With r²SCAN, we obtain for tetragonal RhTa₂Ti [P4mm] a bare Drude plasma energy of 5.21 eV, a smallest principal value of unscreened ħω_p of 3.63 eV, a lowest plasmon energy of 16.43 eV, a quasi-static Q_LSPR (−ε1/ε2) at 633 nm of 0.33, a solar absorptance of an opaque sample of 36 % and a luminous transmittance of a 10 nm thick film of 24 %.
With r²SCAN, we obtain for orthorhombic Ag₅Ca₆Si [Cmmm] an imaginary part of the interband dielectric function at 3 eV of 4.6 and an imaginary part of the interband dielectric function at 5 eV of 3.7.
With r²SCAN, we obtain for monoclinic La₃O₇P [C2/m] a theoretical min. direct gap of 4.51 eV.
With r2SCAN+U+rVV10, we obtain for trigonal NpFeBr₆ [P-31m] a mean atomic volume of 31.7 Å³ per atom.
Calculations on tetragonal AuIrHf [I4mm] with r²SCAN yield a mean atomic volume of 17.5 Å³ per atom.
With r2SCAN+rVV10, we obtain for trigonal Sc₂PBr₂ [P-3m1] a DOS at the Fermi level of 0.29 per eV per atom.
With GW (G0W0@r2SCAN), we obtain for tetragonal SnSr₄S₅ [I4] a theoretical Eg of 3.21 eV.
With r2SCAN+U+rVV10, we obtain for KVI4 [P-1] a density of states effective mass of holes of 2.0 m0, an effective density of states in the valence band at 300 K of 6.9e+19 cm^-3 and a spacing between the uppermost valence band and the next one of like spin of 0.07 eV.
Calculations on RbK4H5 [C2/m] with r²SCAN yield a conduction-band effective mass of 0.53 m0.
With r2SCAN with spin–orbit coupling, we obtain for orthorhombic CdGeAsP [I2₁2₁2₁] an energy separation between the VBM and the split-off band of 0.21 eV, a spin splitting of the valence band of 7 meV, a valence-band spin-splitting coefficient α of 0.29 eV Å, a spin splitting of the conduction band of 0.00 meV and a spin-splitting coefficient α for conduction electrons of 0.05 eV Å.
Calculations on Cs2Ho2HfS6 [C2/m] with r2SCAN+rVV10 (remark: 4f levels left out) yield a theoretical min. direct gap of 2.63 eV, a theoretical band gap including spin-orbit coupling of 2.26 eV and a theoretical lowest direct bandgap including spin-orbit interaction of 2.61 eV.
With r²SCAN, we obtain for tetragonal Al₂CuTi [P4/mmm] an imaginary part of the interband dielectric function at 0.5 eV of 37, an imaginary part of the interband dielectric function at 0.75 eV of 34, an imaginary part of the interband dielectric function at 1 eV of 30, an imaginary part of the interband dielectric function at 1.25 eV of 28, an imaginary part of the interband dielectric function at 1.5 eV of 26 and an imaginary part of the interband dielectric function at 2 eV of 25.
Calculations on orthorhombic Zn₃Ba₂ [Cmcm] with r²SCAN yield a mean atomic volume of 31.7 Å³ per atom.
Calculations on monoclinic Au₄Ba [C2/m] with r²SCAN yield an imaginary part of the interband dielectric function at 0.5 eV of 25, an imaginary part of the interband dielectric function at 0.75 eV of 38, an imaginary part of the interband dielectric function at 1 eV of 33, an imaginary part of the interband dielectric function at 1.25 eV of 22, an imaginary part of the interband dielectric function at 1.5 eV of 15 and an imaginary part of the interband dielectric function at 2 eV of 15.
Calculations on cubic VGaF₃ [Pm-3m] with r2SCAN+U yield a hydrostatic pressure coefficient of the energy gap of -28.2 meV/GPa, a theoretical band-gap deformation potential dE_g/d ln V of 2.27 eV, a theoretical V(∂Eg^dir/∂V) of 2.27 eV, a d ln M/d ln V of 0.10 and a modulus of hydrostatic compression of 80.3 GPa.
With r²SCAN, we obtain for Cu2SiO3 [Cmc21] a bulk modulus B of 67 GPa.